DFT results

Cs1 H1 O1 (Cmc21), -3% biaxial strain parallel to (001) by evGW0@r2SCAN → calculated Eg 6.7 eV
Ir3 Ta1 Ti4 (I4/mmm) by hybrid DFT (HSE06) → calculated Eg 0.0 eV
Mg3 O4 Zn1 (Pm-3m), +1% biaxial strain parallel to (001) by hybrid DFT (HSE06) → calculated Eg 3.9 eV
In2GaP3 (P3m1), -0.75% biaxial strain in the (0001) plane by QSGW → calculated Eg 1.8 eV